When a near-interfacial In vacancy in the Al₂O₃/In₀.₅Ga₀.₅As(001) heterostructure (As-terminated substrate) (in In₀.₅Ga₀.₅As, 5.4 Å off interface 2, lower face (001) of In₀.₅Ga₀.₅As terminated by As against Al₂O₃, bonded to 4 As) is calculated with hybrid DFT (HSE06) (remark: one site in one model; one charge is only metastable; the defect moves or rebonds away from this site; this method missed its lab check), the (+2/+1) charge transition level above the VBM of In₀.₅Ga₀.₅As is -0.04 eV, the trap depth below the In₀.₅Ga₀.₅As conduction band edge, +2/+1 transition is 0.56 eV, the thermodynamic charge-state transition energy (+2/+1) measured from the valence band top of amorphous Al₂O₃ is 3.54 eV and the E_c − E(+2/+1), amorphous Al₂O₃ is 1.90 eV.

We ran r²SCAN molecular dynamics on one impact of a neutral 25 eV Ne atom on clean Cu(111) surface (impacting along the normal, in-plane distances 0.71 Å and 1.90 Å from two uppermost Cu atoms, at 0 K) (remark: the pseudopotentials make the closest collision's repulsion too low; one trajectory, not a mean) and found that its kinetic energy of all atoms neither sputtered nor reflected at the end of the run (533 fs) is 3.42 eV, its net potential energy gained by the end of the 533 fs simulation is 3.72 eV and its dissipated energy E_diss from damping that mimics the surrounding solid (end of run, 533 fs) is 8.66 eV.

We ran LC-ωPBE-D3(BJ)/SMD//B3LYP-D4 on the reaction Si(OH)₃-OSn(OH)₃ + H₃PO₄ (aqueous Si–O cleavage, Sn silicate cluster model) (3 additional explicit water molecules, 1 M etchant, associative mechanism) (remark: this method missed its lab check; in ωB97M-V/SMD it lies below a neighboring minimum, so is no barrier from that side; includes the metal's uptake of water; the metal may hold too few waters; forms with a further bridge, which can be much lower, were left out) and found that its G(TS2) − G(separated reactants) for H transfer at 25 °C is -20.0 kJ mol⁻¹ and its ΔG_TS4 relative to the sum of the isolated reactants (H transfer, T = 25 °C) is -7.2 kJ mol⁻¹.

When cleavage on the (110) plane of HfC (Fm-3m) (with a stepped cut in a cell of 4.64 × 6.56 Å) is calculated with RPBE on rescaled r²SCAN geometries (remark: not checked against measurements), the work of cleavage into two relaxed surfaces with the energetically most favourable structure found at the r2SCAN level is 4.87 J m-2.